Computed values

- CaLaSn6 (P4/mmm, no. 123): SCAN (remark: doubtful: it includes the strain energy of another functional's geometry) formation enthalpy -0.53 eV per atom
- Hf4CN3 (C2/m, no. 12), initialized in form 2 of C2/m: r²SCAN+rVV10 (remark: doubtful: it includes the strain energy of another functional's geometry) formation enthalpy -1.91 eV per atom
- TaNbWC3 (P-62c): RPBE (remark: doubtful: it includes the strain energy of another functional's geometry) formation enthalpy -0.05 eV per atom
- AlTaO4 (Cmmm, no. 65): SevenNet-0 (machine-learned potential) formation enthalpy -2.91 eV per atom
- Hg2FI (I4mm, no. 107): DFT-r2SCAN formation enthalpy -0.79 eV per atom
- RuSi2 (I4/mmm): optB86b-vdW (remark: doubtful: it includes the strain energy of another functional's geometry) formation enthalpy -0.19 eV per atom [experiment: RuSi2 (phase not stated): formation enthalpy = -16 kcal/mol, or -0.231 eV/atom (298 K)]
- Bi3Sb3Se4S2 (P3m1): PBEsol+D3(BJ) (remark: doubtful: it includes the strain energy of another functional's geometry) formation enthalpy -0.23 eV per atom
- AlGaPSb (Pm): DFT-PBEsol formation enthalpy -0.26 eV per atom
- As8S9 (R-3m): MACE-MPA-0 (machine-learned potential) (remark: doubtful: it includes the strain energy of another functional's geometry) formation enthalpy -0.03 eV per atom
- NaLiNb2O6 (R3): PBE+D2 (remark: doubtful: it includes the strain energy of another functional's geometry) formation enthalpy -2.64 eV per atom
- WMoN2 (P-3m1): DFT-PBEsol (remark: doubtful: it includes the strain energy of another functional's geometry) formation enthalpy -0.71 eV per atom
- Fe2MnNiB4 (Pm, no. 6): DFT-PBE (remark: doubtful: it includes the strain energy of another functional's geometry) formation enthalpy -0.36 eV per atom
- InLiS (P4/mmm): MACE-MPA-0 (machine-learned potential) formation enthalpy -0.54 eV per atom
- Ba3FeN3 (P63/m, no. 176): DFT-PBEsol formation enthalpy -0.66 eV per atom
- VSn2 (P6222, no. 180): WC (remark: doubtful: it includes the strain energy of another functional's geometry) formation enthalpy 0.11 eV per atom
- Hf4TiC5 (R-3m): SCAN (remark: doubtful: it includes the strain energy of another functional's geometry) formation enthalpy -1.07 eV per atom
- LiHS (Pmc21, no. 26): SevenNet-0 (machine-learned potential) formation enthalpy -0.79 eV per atom [experiment: LiHS (phase not stated): formation enthalpy = -60.1 kcal/mol (298 K)]
- rutile HfO2: vdW-DF2 formation enthalpy -3.86 eV per atom [experiment: HfO2 (phase not stated): formation enthalpy = -1147.7 kJ/mol]
- NbCo5O8 (R-3m, no. 166): PBE+U formation enthalpy -1.73 eV per atom
- GeSSe, two-dimensional structure: DFT (LDA) formation enthalpy -0.19 eV per atom
- Ti3S5Te, two-dimensional structure: DFT-PBE formation enthalpy -1.22 eV per atom
- Zr4S2Se3Te3 (P3m1): PET-OMat-S (machine-learned potential) (remark: doubtful: it includes the strain energy of another functional's geometry) formation enthalpy -1.09 eV per atom
- YSc2F9 (Cmmm, no. 65): PET-MAD-S 1.6 (machine-learned potential) formation enthalpy -4.31 eV per atom
- AgAuSn (I4/mmm, no. 139): RPBE (remark: doubtful: it includes the strain energy of another functional's geometry) formation enthalpy 0.00 eV per atom
- RbKCd2F6 (Fm-3m): SevenNet-l3i5 (machine-learned potential) formation enthalpy -2.49 eV per atom
- GaNbO4 (P-4m2, no. 115): DFT-PBEsol formation enthalpy -2.31 eV per atom
- Cs2LaLuS4 (C2/m): MACE-MPA-0 (machine-learned potential) formation enthalpy -1.84 eV per atom
- ZrSi2O6 (C2, no. 5): SCAN (remark: doubtful: it includes the strain energy of another functional's geometry) formation enthalpy -3.22 eV per atom
- YSc4InN6 (Cm, no. 8): DFT-PBEsol formation enthalpy -1.64 eV per atom
- Ru2Cu (I4/mcm, no. 140): MACE-MPA-0 (machine-learned potential) formation enthalpy 0.47 eV per atom
- YScN2 (R-3m, no. 166): DFT-PBEsol formation enthalpy -1.95 eV per atom
- HfMoN2 (P-3m1, no. 164): DFT-r2SCAN (remark: doubtful: it includes the strain energy of another functional's geometry) formation enthalpy -1.00 eV per atom